DFT (PBEsol) run on tetragonal Pb2SnTiO6 [P4mm] finished: bulk modulus = 122 GPa
PET-OMAD-S (machine-learned potential) run on TiVCSi [P-3m1] finished: bulk modulus = 182 GPa
PET-MAD-S 1.6 (machine-learned potential) run on monoclinic CaIn2I4 [C2/m] finished: bulk modulus = 8 GPa
PET-OMat-S (machine-learned potential) run on rhombohedral In2Tl2Al3Sb7 [R3m] finished: bulk modulus = 39 GPa
r2SCAN meta-GGA run on cubic TiPdPb [F-43m] finished: bulk modulus = 119 GPa
HSE06 hybrid DFT run on hexagonal ZrPdGe [P-6m2] finished: bulk modulus = 156 GPa
DFT (PBEsol) run on trigonal CdHgZn4O6 [P3m1] finished: bulk modulus = 122 GPa
DFT (PBEsol) run on tetragonal Ti2WCr3 [P4/mmm] finished: bulk modulus = 186 GPa
DFT (PBEsol) run on tetragonal Cs2NiF5 [P4/mmm] finished: bulk modulus = 26 GPa
PET-OMat-S (machine-learned potential) run on rhombohedral Ag7Cu [R-3m] finished: bulk modulus = 90 GPa
DFT (PBEsol) run on tetragonal TaPd2Cu [I4/mmm] finished: bulk modulus = 226 GPa
HSE06 hybrid DFT run on trigonal HfCr3Al2C2 [P3m1] finished: bulk modulus = 190 GPa
HSE06 hybrid DFT run on tetragonal KLaCl4 [P4/mmm], lattice parameters set to KLaBr4 values finished: bulk modulus = 13 GPa
PET-MAD-S 1.6 (machine-learned potential) run on monoclinic MgAu2SiS2Se2 [C2] finished: bulk modulus = 25 GPa
DFT (PBEsol) run on WP4 [C2/c] finished: bulk modulus = 154 GPa
SevenNet-0 (machine-learned potential) run on SiGe2 [C2221] finished: bulk modulus = 50 GPa
r2SCAN meta-GGA run on orthorhombic Zr2Ti2Zn [Cmmm], lattice parameters set to Zr2Ti2Ag values finished: bulk modulus = 91 GPa
MACE-MPA-0 (machine-learned potential) run on monoclinic Cd4MgS3Te2 [Cm] finished: bulk modulus = 43 GPa
PET-OMat-S (machine-learned potential) run on GeTa2Se4 [C2/m] finished: bulk modulus = 66 GPa
r2SCAN meta-GGA run on hexagonal molybdenum monocarbide (MoC) [P-6m2], lattice parameters set to VC values finished: bulk modulus = 564 GPa
DFT (PBEsol) run on trigonal Ca3Cu2Hg2P4 [P-3m1] finished: bulk modulus = 70 GPa
MACE-MPA-0 (machine-learned potential) run on orthorhombic Mn2IrCo2PdGa2 [Fmm2] finished: bulk modulus = 182 GPa
MACE-MPA-0 (machine-learned potential) run on tetragonal UPS [I4/mmm] finished: bulk modulus = 119 GPa
r2SCAN meta-GGA run on monoclinic ordered Ga0.5Al0.5As [C2/m], lattice parameters set to GaAlP2 values finished: bulk modulus = 113 GPa
rigid-ion Morse (force field) run on cubic ordered Sn0.5Si0.5O2 [F-43m] finished: bulk modulus = 97 GPa
GFN1-xTB (tight binding) run on Pb4MgSe4Te [R3m] finished: bulk modulus = 75 GPa
DFT (PBEsol) run on trigonal Al3NP2 [P3m1] finished: bulk modulus = 102 GPa
MACE-MPA-0 (machine-learned potential) run on monoclinic La6AsP4Bi [C2/m] finished: bulk modulus = 63 GPa
r2SCAN meta-GGA run on tetragonal PrAgAl3 [I4mm] finished: bulk modulus = 76 GPa
MACE-MPA-0+D3(BJ) (machine-learned potential) run on HgBe4Se2Te3 [R3m] finished: bulk modulus = 62 GPa
PET-MAD-S 1.6 (machine-learned potential) run on monoclinic MgSn2CdTe4 [P2/m] finished: bulk modulus = 42 GPa
MACE-MPA-0 (machine-learned potential) run on CrV2NbN4 [C2/m] finished: bulk modulus = 161 GPa